Simulation summary

4H-SiC, substitutional Al impurity at the C site (Al$_{C}$), 4H, Al_C(h) in an off-center, vacancy–interstitial-complex-like geometry, charge +4, 1 unpaired electron by GGA-PBEsol (remark: rough, as its electronic state depends on the k-points; sensitive to a small gap between the defect's levels) → spring constant for stretching between aluminum and each of the 3 closest carbon atoms adjacent to it or to its initial position 7.4 eV/Å², stretching constant k(Al–Si) for the nearest Si among atoms neighboring Al or its starting site 9.5 eV/Å², Al–Si bond-stretching force constant k (2nd–3rd closest Si among the neighbours of Al and of its original site) 8.7 eV/Å², stretching constant k(Al–Si) for the 4th nearest Si among atoms neighboring Al or its starting site 0.4 eV/Å²